Computed values

Within RPBE, the asymmetric Σ17 61.9° (1 5̄ 5)/(7̄ 1̄ 1) GB in fluorite-type CoSi₂ with interstitial C (site ranked 1 of 107 from the most stable by a learned potential, 0.99 solute atoms per nm²) (remark: not checked against measurements; may depend on the cell's size) is found to have an impurity segregation energy measured from its most stable position in bulk CoSi₂ (negative if trapped) of -0.93 eV.